First-principles data

α-cristobalite SiO2(101) with 4.9 Cl per nm², reaction HfCl4 → HfCl3* + Cl* (opening one of the surface's Si-O bonds), 1.63 nm² cell, gas at 10 Pa | transition-state theory on ωB97M-V//r2SCAN+rVV10 (remark: r2SCAN+rVV10 missed its lab check on sticking probabilities; the product can fall back, so it assumes a further step that takes 1 s) | log10 of the net rate per site in s⁻¹, ignoring competing reactions (150 °C) -30.6 | log10 of the net rate per site in s⁻¹, ignoring competing reactions (250 °C) -27.3 | log10 of the net rate per site in s⁻¹, ignoring competing reactions (350 °C) -25.0 | log10 of the net rate per site in s⁻¹, ignoring competing reactions (450 °C) -23.3